{"formula": "ZnSiO3", "sg": "C2/m", "case": "-0.8% biaxial strain in the (010) plane", "xc": "DFT (PBE)", "d_max from Zn to its first coordination shell [Å]": 2.014, "out-of-plane strain ε_⊥ for the (010) orientation [%]": 0.438}
{"formula": "orthorhombic zinc germanium nitride", "case": "biaxially strained by +1.5% in the (001) plane", "xc": "DFT (PBEsol)", "d_max from Zn to its first coordination shell [Å]": 2.061, "out-of-plane strain ε_⊥ for the (001) orientation [%]": -0.770}
{"formula": "MgZnO2", "sg": "Pmn21", "case": "+1% biaxial strain in the (001) plane", "xc": "DFT (PBEsol)", "d_max from Zn to its first coordination shell [Å]": 1.998, "out-of-plane strain ε_⊥ for the (001) orientation [%]": -1.135}
{"formula": "CdHg2Te5Zn2", "sg": "Imm2, no. 44", "case": "uniaxial strain ε = +2.25% along [100]", "xc": "DFT (PBEsol)", "d_max from Zn to its first coordination shell [Å]": 2.680, "mean ε_trans [%]": -0.725}